formula; symmetry; case; theory; mean atomic volume [Å^3/atom]
Ti₃SrBa₂O₉; P4mm; -; PBEsol; 12
InBP₂; P4̄m2; +2% (001) biaxial strain; PBE+D4; 18